Computed values

Compound  System  Functional  Pd–OH bond length [Å]  Shortest bond distance between palladium and an aqua ligand [Å]  Maximum Pd–O distance to coordinated water [Å]
aqueous [Pd(OH)2(H2O)4]²⁺  octahedral, singlet  B3LYP-D4/C-PCM with no outer waters  1.926  2.009  2.106
[Pd(OH)(H2O)3]+ in aqueous media  sq. planar, 2S + 1 = 1  B3LYP-D4/C-PCM with no outer waters  1.950  2.063  2.107